Simulation summary

We ran rev-vdW-DF2 on CH3CH2I on Ru(0001) with 1.3 hfac nm⁻² preadsorbed (1.59 nm² cell, hfac: hexafluoroacetylacetonate) and found that its shortest adsorbate-to-substrate I–Ru bond distance is 2.70 Å, its r(C–H) within the adsorbate is 1.10 Å, its d(C–C) in the adsorbate is 1.50 Å and its r(C–I) within the adsorbate is 2.27 Å.